[r²SCAN ΔSCF on r²SCAN+rVV10 geometries] bare (100) face of MgO, surface Mg atom (bonded to 5 O; 2.2 Å below the adsorbate-free surface's top heavy atom) beside reacted NF3 (split into FN (on Mg and O) and 2 × F (on Mg)), θ = 0.71 nm⁻² (remark: its lab check passed, but had no case like this; other products may be lower): Mg 2p3/2 CLS relative to the substrate component = 0.50 eV, initial-state contribution to the Mg 2p3/2 core-level shift relative to the substrate peak = 0.50 eV, final-state contribution to the Mg 2p3/2 core-level shift relative to the substrate peak = 0.00 eV